Computed values

r2SCAN+rVV10 run on α-In2Se3-like monolayer In2S3, at -4% biaxial strain, uniform polarization reversal at fixed lattice, starting with the fourfold metal below and sixfold above, s is the path length over all atoms (remark: not checked against measurements) finished: height of the middle anion above the metals' mean at s = 2.12 Å = 0.04 Å, height of the middle anion above the metals' mean at s = 2.38 Å = 0.00 Å